crystal & system & functional & remark & optical effective mass along the c axis (undoped host, rigid bands, same electron concentration) [m₀] & optical effective mass for E ⊥ c (pure host, rigid bands, equal electron count) [m₀] \\
\hline
Ge-doped InN (P63mc, 1.39% of In sites substituted, 4.5×10²⁰ cm⁻³) & non-SOC calculation, ordered array of neutral impurities, host at its undoped r2SCAN lattice constants & TASK on r2SCAN geometries & the same calculation in HSE06 missed its lab check & 0.288 & 0.318 \\
SnO₂ (P42/mnm) doped on the O site at an atomic ratio I/(I + O) = 1.04% (5.7×10²⁰ cm⁻³) & neutral dopant superlattice, lattice fixed at the undoped r2SCAN value, C_s site, without SOC & LAK on r2SCAN geometries & the same calculation in HSE06 missed its lab check; another form is close in energy, and other methods may prefer it & 0.309 & 0.376 \\
SnO₂ (P42/mnm) doped on the Sn site at an atomic ratio As/(As + Sn) = 2.08% (5.7×10²⁰ cm⁻³) & non-SOC calculation, ordered array of neutral impurities, host at its undoped r2SCAN lattice constants & TASK on r2SCAN geometries & the same calculation in HSE06 missed its lab check & 0.317 & 0.383 \\
rutile GeO2 (P42/mnm) with Sb on 2.08% of the Ge sites (7.5×10²⁰ cm⁻³) & periodic array of neutral dopants, at the undoped r2SCAN lattice, no spin-orbit coupling & LAK on r2SCAN geometries & the same calculation in HSE06 missed its lab check & 0.360 & 0.449 \\